amorphous HfO2 with 6.7 OH per nm², reaction O-H* + HfCl4 → O-HfCl3* + HCl at a full inhibitor layer of dichlorodimethylsilane (bound by SiMe2Cl2 + H* → SiC2H6Cl* + HCl; 3.3 per nm²), 1.19 nm² cell, gas at 10 Pa | transition-state theory on ωB97M-V//r2SCAN+rVV10 (remark: not checked against measurements; one patch of a glass that a learned potential made; with estimated vibrations) | common logarithm of the net per-site reaction rate in s⁻¹ at 150 °C, competition from other reactions ignored -15.0 | common logarithm of the net per-site reaction rate in s⁻¹ at 250 °C, competition from other reactions ignored -12.4 | common logarithm of the net per-site reaction rate in s⁻¹ at 350 °C, competition from other reactions ignored -10.6